DFT results

## Ti3S4SeTe (space group P3m1)
LDA results
volume: 18.9 Å³/atom

## Pt6Cu8SnPb (space group P-1), -1.5% biaxial strain in the (001) plane
GGA-PBEsol results
volume: 13.9 Å³/atom

## Er₂CCl₂ (space group #164)
MACE-MPA-0+D3(BJ) (machine-learned potential) results
volume: 21.6 Å³/atom

## Sn4Cd2S3Se3 (space group C2/m), at 6 GPa
GGA-PBEsol results
volume: 21.9 Å³/atom